Crystal & Space group & Case & Functional & Remark & Result \\
\hline
cubic Ti$_{3}$Si & Pm$\bar{3}$m & - & HSE & doubtful: the average over energy may be far from the value at the Fermi level itself, and can even change the other way & density of states N(E) averaged over approximately E$_{F}$ ± 0.2 eV 0.782 states/eV per atom \\
Zr2CO & R-3m & at 6 GPa & GGA-PBEsol & - & bulk resistivity × MFP, basal plane 8.633 10⁻¹⁶ Ω m²; (ρλ)_c 21.31 10⁻¹⁶ Ω m² \\
Sc3CoPt2 & P4/mmm & - & PBEsol+DMFT & - & largest lasting magnetic moment of any d shell in the paramagnetic regime 0.408 μB; largest unscreened (instantaneous) d-shell local moment 1.454 μB; quasiparticle mass enhancement 1.333 \\
tetragonal BeNaAgSiSe$_{4}$ & I$\bar{4}$ & uniaxially strained by -2.4% along [110] & GGA-PBEsol & - & static dielectric constant 10 \\